DFT results

compound  symmetry  system  theory  remark  result
ZnSe (F-43m) with Na on 6.25% of the Zn sites (1.4×10²¹ cm⁻³)  -  periodic array of neutral dopants, at the undoped r2SCAN lattice, no spin-orbit coupling  HSE06 on r²SCAN geometries  this method missed its lab check  optical band gap widening 0.493 eV; hole conductivity effective mass 0.814 mₑ; unscreened plasma energy ħω_p 1.53 eV
monoclinic gallium oxide  -  Re at the Ga position, charge +1, spin 3/2, on the Ga site with 6 O at a mean 2.00 Å, about Cs symmetry, nucleus: Ga with 6 O at 1.91 to 2.14 Å, 3.15 Å from the atom with the most spin, mean of 2 alike  hybrid DFT (HSE06)  the isotropic part lacks core polarization  ⁶⁹Ga A-tensor eigenvalue of least magnitude 33.5 MHz; middle principal value of A(⁶⁹Ga) by magnitude 33.5 MHz; principal value of A(⁶⁹Ga) with the greatest magnitude 36.7 MHz
outward O migration at the mixed Ru/Si termination of CsCl-type RuSi(110)  -  the most weakly bound atom of an adsorbed layer of 5.5 O atoms/nm² (4 per cell), with the others left on the surface, from its most stable site 2.15 to 4.3 Å deep to that on the surface  BEEF-vdW on rescaled rev-vdW-DF2 geometries  not checked against measurements; the layer reconstructs the surface, and other reconstructions may be lower; not the effective barrier, as the route passes a lower minimum that would trap the atom  energy of the saddle point relative to the starting site, without zero-point energy 0.41 eV
a single Sb adatom on monolayer 1T-PtSe2  -  -  HSE06//r²SCAN+rVV10  the same calculation in r2SCAN+rVV10 missed its lab check on barriers  adatom migration barrier for hopping in the most favourable direction 0.899 eV
the reaction TiF4* + SiI3* → TiF3* + SiFI3* on Si/Ti-terminated Ti5Si3(0001)  -  -  optB88-vdW//rev-vdW-DF2  the same calculation in rev-vdW-DF2 missed its lab check; the program warned about an electronic state  energy barrier measured from the isolated adsorbed reactants 1.84 eV
Si₅₂N₅₆H₁₆ model of Si-rich a-SiN:H with 13% hydrogen content  -  reaction Si-H + NH3 → Si-NH2 + H2 of one molecule with one Si-H bond, at one 1.48 Å bond picked as typical, with the attacked Si bonded to H at 1.48, N at 1.75, N at 1.76 and Si at 2.25 Å, and the leaving H to 1 Si  rev-vdW-DF2 on r²SCAN+rVV10 geometries  not checked against measurements; the glass is a bond-switching model  relative energy ΔE of the reactant complex (free gas + empty glass = 0) -0.33 eV
Mg monomer at a close-packed step on Pt(100)  -  -  transition-state theory on PBEsol with r²SCAN+rVV10's prefactor  the same calculation in r2SCAN+rVV10 missed its lab check on barriers  periphery-diffusion hopping rate per path along the foot of the step at 25 °C 130000 s⁻¹; periphery-diffusion hopping rate per path along the foot of the step at 100 °C 4.5e+06 s⁻¹; periphery-diffusion hopping rate per path along the foot of the step at 250 °C 2.6e+08 s⁻¹; periphery-diffusion hopping rate per path along the foot of the step at 400 °C 2.4e+09 s⁻¹
diamond cubic silicon  No. 227  complex of substitutional Au and substitutional S, charge 0, spin 1/2, about Cs symmetry, nucleus: Si with 3 Si at 2.32 to 2.36 Å and 1 Au at 2.38 Å, 2.38 Å from the atom with the most spin, mean of 2 alike  DD-PBE0 on HSE06 geometries  -  integrated spin magnetization in the atom's Voronoi volume 0.172 electrons
gaseous Cr(C6H6)(CO)2⁻  -  anion of: (benzene)dicarbonylchromium  ωB97M-V//ωB97X-D3(BJ)  -  GS spin multiplicity 2
hexagonal La2O3  P-3m1  N on O's site, net spin 0 μB at charge +1 and 1 μB at charge 0, in a metastable form at charge +1  DD-r²SCAN  one charge is never the lowest (negative U); the host itself traps this carrier about as well  (0/+) defect level above the top of the valence band 1.90 eV; (0/+) defect level below the bottom of the conduction band 4.13 eV
Ru (ruthenium)  No. 194  random substitution of ruthenium by rhodium, concentration of 6.2 per 100 host sites  DFT (PBEsol)  -  density of states at the Fermi level 0.91 states/(eV atom)
GeH(OH)₂–SiH₃ + H₃O⁺(aq) (Ge–Si acid hydrolysis, SiGe cluster model)  -  dissociative reaction path, 1 M etchant, 3 added explicit waters  ωB97M-V/SMD//B3LYP-D4  this method missed its lab check; probably too high, as the hydronium must stay beside the bond; ωB97M-V's barriers for Ge and SiGe are far above those from measured etch rates  gas-phase electronic component of the free-energy barrier at 25 °C 97.0 kJ mol⁻¹; continuum solvation correction ΔΔG_solv to the free-energy barrier at 25 °C 55.0 kJ mol⁻¹; contribution of the zero-point energy change to the free energy of activation at 25 °C 2.1 kJ mol⁻¹; thermal enthalpy term in the activation free energy at 25 °C -4.3 kJ mol⁻¹; ΔG‡ − ΔH‡ at 25 °C (entropic term, −TΔS‡) 61.3 kJ mol⁻¹